DFT results

Task: estimate the r2SCAN on HSE06 geometries result for a manganese dopant on an indium site in bixbyite In₂O₃ (Ia3̄) (charge 0, spin 2, on the In site with 6 O at a mean 2.19 Å, about C2 symmetry, nucleus: In with 6 O at 2.10 to 2.23 Å, 3.87 Å from the atom with the most spin, mean of 2 alike) (remark: the isotropic part lacks core polarization).
Answer: indium-115 isotropic HFC constant 9.28 MHz and axial component of the ¹¹⁵In hyperfine tensor, (A∥ − a_iso)/2 0.41 MHz